First-principles data

Formula & Case & Functional & Remark & C 1s core-level shift (CLS) from the C site with 3 H and one Si as nearest neighbors in an isolated DMATMS molecule [eV] & Initial-state contribution to the C 1s core-level shift relative to C bonded to 3 H and Si in gas-phase SiMe3(NMe2) [eV] & Relaxation contribution to the C 1s XPS chemical shift (referenced to C with 3 H and one Si as bonded neighbors in TMSDMA vapor) [eV] \\
\hline
bare α-quartz SiO2(0001), closed by siloxane bridges & C atom (in C3H9Si; bonded to 3 H and Si; one of 3 alike) of the adsorbed product of the step SiMe3(NMe2) → SiMe3* + NMe2*, coverage 0.70 per nm² & r²SCAN ΔSCF on r²SCAN+rVV10 geometries & not checked against measurements; the product may have lower forms & -0.13 & 0.55 & -0.68 \\